{"formula": "Nb15Co", "sg": "No. 65", "case": "uniaxial strain ∥ [010]: +1.6%", "xc": "DFT-HSE06", "computed energy gap [eV]": 0.00}
{"formula": "CdSbO2F", "sg": "No. 11", "case": "uniaxial strain ∥ [010]: +1%", "xc": "HSE06+D3", "computed energy gap [eV]": 3.09}
{"formula": "LiGaSTe", "sg": "No. 9", "xc": "DFT-r2SCAN", "computed energy gap [eV]": 2.59}
{"formula": "Ga3NAs2", "sg": "I-4m2", "xc": "WC", "computed energy gap [eV]": 0.00}
{"formula": "Be2Cd3Se2Te3", "sg": "No. 160", "xc": "DFT-r2SCAN", "computed energy gap [eV]": 1.06}
{"formula": "PdNi3Ge2", "sg": "No. 156", "xc": "DFT-PBEsol", "computed energy gap [eV]": 0.00}
{"formula": "ordered CaSrSi0.5Ge0.5", "sg": "No. 115", "xc": "HSE12s", "computed energy gap [eV]": 0.80}
{"formula": "TaNb3Pd2Si4", "sg": "Cm", "xc": "r2SCAN+rVV10", "computed energy gap [eV]": 0.00}